fluorinated anatase TiO2(101), with 5.2 terminal F and 5.2 bridging F per nm², recoil ejection of O from the surface, 11.64 eV primary knock-on atom O, 1.99 Å deeper than the outermost atom, 3 O–Ti bonds to the slab, directed along the normal toward vacuum, 1.16 nm² cell, 0 K, one simulation
functional: r2SCAN molecular dynamics
magnetic moment from the spin density inside the O's atomic spheres at a simulation time of 61.01 fs: 1.38 μ_B
magnetic moment from the spin density inside the O's atomic spheres at a simulation time of 88.01 fs: 1.55 μ_B

initially adsorbate-free TiN(100) slab with O added at an areal density of 8.4 nm⁻², recoil ejection of O from the surface, individual trajectory of oxygen recoiling perpendicularly outward from the very top of the slab, initial kinetic energy 11.04 eV, 2 O–Ti bonds to the surface, 0 K, 0.71 nm² cell
functional: r2SCAN molecular dynamics
magnetic moment from the spin density inside the O's atomic spheres at a simulation time of 51.16 fs: 1.23 μ_B
magnetic moment from the spin density inside the O's atomic spheres at a simulation time of 62.3 fs: 1.29 μ_B

initially bare Al(110), then modified (added O: 2.2 per nm²), recoil ejection of O from the surface, kick along the outward normal to the O atom, which has 3 O-Al bonds to the surface and is outermost, 0.90 nm² cell at 0 K, one trajectory after a recoil of 9.691 eV
functional: r2SCAN molecular dynamics
magnetic moment from the spin density inside the O's atomic spheres at a simulation time of 5.07 fs: 0.00 μ_B
magnetic moment from the spin density inside the O's atomic spheres at a simulation time of 10.69 fs: 0.00 μ_B
magnetic moment from the spin density inside the O's atomic spheres at a simulation time of 16.22 fs: 0.00 μ_B
magnetic moment from the spin density inside the O's atomic spheres at a simulation time of 24.2 fs: 0.98 μ_B
magnetic moment from the spin density inside the O's atomic spheres at a simulation time of 33.48 fs: 1.12 μ_B
magnetic moment from the spin density inside the O's atomic spheres at a simulation time of 44.23 fs: 1.23 μ_B